DFT results

COS adsorbed on the bare (110) facet of Mo, not dissociated, surface concentration 0.89E14 cm-2 by r2SCAN+rVV10 (remark: partly dissociated, with a bond stretched by over 18%; at best metastable, as a reacted form is lower in r2SCAN+rVV10) => shortest bond from adsorbate S to surface Mo 2.43 Å, shortest bond from adsorbate O to surface Mo 2.13 Å, shortest bond from adsorbate C to surface Mo 2.11 Å, largest change in S-C bond length on adsorption 0.307 Å, largest change in C-O bond length on adsorption 0.187 Å
HexSH adsorbed on bare β-Mo2N(001), coverage 0.69 per nm², intact by rev-vdW-DF2 (remark: the surface is metastable, as it has a lower form; at best metastable, as a reacted form is lower in r2SCAN+rVV10) => shortest bond from adsorbate S to surface Mo 2.53 Å